Calculated properties

| Compound | Space group | Case | Method | Remark | Electron affinity [eV] | experimental value |
|---|---|---|---|---|---|---|
| (1 0 0)-oriented Sc<sub>5</sub>GaN<sub>6</sub> surface | C2/m, monoclinic | 6.8 Å film | vdW-DF2 | - | 2.80 | - |
| (0 1 0)-oriented ordered Ge<sub>0.5</sub>Si<sub>0.5</sub>O<sub>2</sub> surface | P2<sub>1</sub>/c, monoclinic | 8.7 Å film | HSE06@PBE | - | 5.19 | - |
| (0 0 1)-oriented VF<sub>2</sub> surface | P4<sub>2</sub>/mnm, tetragonal | 4.9 Å film | LDA+U | - | 2.59 | - |
| gamma-GaSe | R3m, rhombohedral | free-standing 2D crystal, 2 layers | PBE+D3(BJ) | - | 3.99 | GaSe (phase not stated): electron affinity 3.35 eV |
| (0 0 1)-oriented ordered Hf<sub>0.5</sub>Ti<sub>0.5</sub>O<sub>2</sub> surface | P2<sub>1</sub>, monoclinic | 10.1 Å film | PBE | - | 1.79 | - |
| (11-20)-oriented InGaAsBi surface | R3m, rhombohedral | 8.9 Å film | PBE | - | 3.94 | - |
| Hf<sub>2</sub>Sn<sub>2</sub>Se<sub>3</sub>S<sub>5</sub> | Cm, monoclinic | free-standing 2D crystal, 1 layer | rVV10 | doubtful | 6.27 | - |
| 1T-PtSe<sub>2</sub> | - | free-standing 2D crystal, 1 layer | r2SCAN | - | 4.41 | - |
| (1 1 0)-oriented thortveitite-type Cd<sub>2</sub>As<sub>2</sub>O<sub>7</sub> surface | C2/m, monoclinic | 5.5 Å film | PBEsol | - | 5.44 | - |
| SiO<sub>2</sub> | - | (0001)-cut slab, about 9 Å thick, with S for the outermost O | PBEsol | - | 4.25 | - |
| zinc-blende GaAs | F-43m | (110) surface, 10.1 Å film | LAK | - | 3.95 | electron affinity 4.07 eV (single crystal, (110) face, photoelectric threshold minus gap) |
| beta-ZrNCl | - | free-standing 2D crystal, 1 layer | r2SCAN+D3(BJ) | - | 4.71 | - |
| BiSbSeTe<sub>2</sub> | - | free-standing 2D crystal | PBEsol | doubtful | 4.23 | - |
| (0 1 0)-oriented ordered Hf<sub>0.5</sub>Zr<sub>0.5</sub>O<sub>2</sub> surface | Pc, monoclinic | 15.1 Å film | HSE06@PBE | - | 2.92 | - |
| (1 0 0)-oriented CsGaS<sub>2</sub>-mC16 surface | - | 10.7 Å film | PBE+D3(BJ) | - | 2.47 | - |
| (1 1 0)-oriented chalcopyrite-type CuPN<sub>2</sub> surface | - | 7.7 Å film | LDA | - | 4.49 | - |
| In<sub>3</sub>GaSe<sub>3</sub>S | Pm, monoclinic | free-standing 2D crystal, 1 layer | PBE0@PBE | doubtful | 3.63 | - |
| Cd5S4Se | R3m | (11-20) surface, 8.3 Å film | r2SCAN | - | 4.18 | - |
| Sb<sub>2</sub>Se<sub>2</sub>Te | R3m, rhombohedral | free-standing 2D crystal, 2 layers | PBE0@PBE | doubtful | 4.73 | - |
| MgZnO2 | P3m1 | (11-20) surface, 8.2 Å film | r2SCAN | - | 3.32 | - |
| (11-20)-oriented ordered Hg<sub>0.5</sub>Zn<sub>0.5</sub>S surface | R3m, rhombohedral | 5.9 Å film | r2SCAN | - | 4.17 | - |
| (11-20)-oriented CuPt-ordered GaAs<sub>0.5</sub>Sb<sub>0.5</sub> surface | - | 4.2 Å film | LDA | - | 3.93 | - |
| SrBiO2I | Cmcm | (100) surface, 8.8 Å film | PBE | - | 4.54 | - |
| behierite (BTaO<sub>4</sub>) | - | (1 1 0) face, 4.4 Å film | PBEsol | - | 4.98 | - |
| Al2O3 | R3m | (11-20) surface, 7.5 Å film | PBEsol | - | 3.52 | Al2O3 (amorphous): electron affinity 3 eV |
| (1 1 0)-oriented tetragonal AgGaS<sub>2</sub> surface | - | 10.0 Å film | PBE0@PBE | - | 3.64 | - |
| Ga<sub>3</sub>Te<sub>2</sub>Se | Cm, monoclinic | free-standing 2D crystal, 2 layers | PBE+D3(BJ) | - | 3.72 | - |
| TiSnO4 | Cmmm | (010) surface, 6.7 Å film | LDA | - | 5.38 | - |
| ScYN2 | - | (11-20) film, about 8 Å thick, with Bi for the outermost Sc | PBE | - | 1.80 | - |
| W<sub>2</sub>SSe<sub>2</sub>Te | Cm, monoclinic | free-standing 2D crystal, 1 layer | rev-vdW-DF2 | doubtful | 3.51 | - |
| ZnO | F-43m | (110) surface, 8.0 Å film | HSE06@PBE | - | 4.51 | ZnO (phase not stated): electron affinity 4.1 eV (from conduction band level) |
| (11-20)-oriented Si<sub>2</sub>CGe surface | P3m1, trigonal | 3.5 Å film | PBE | - | 4.43 | - |